compound & symmetry & theory & shear modulus [GPa] & Young's modulus [GPa] \\
\hline
Gd$_3$Cu$_2$Al$_3$O$_{12}$ & Ia-3d & r2SCAN+U & 89 & 228 \\
SrSnBi2 & P4/mmm & r2SCAN+rVV10 & 13 & 35 \\
ScCoGe & P-62m & r2SCAN & 75 & 185 \\
Ni(BF$_4$)F & P-1 & r2SCAN+U+rVV10 & 21 & 52 \\
FeTaO$_4$ & P-42$_1$m & r2SCAN & 106 & 275 \\
CsAg$_7$Bi$_8$F$_{32}$ & I4/mmm & PBEsol & 21 & 58 \\
MgNiAl$_6$V$_8$O$_{32}$ & R3 & r2SCAN+rVV10 & 44 & 106 \\
CaBeGe & P4/nmm & r2SCAN & 48 & 115 \\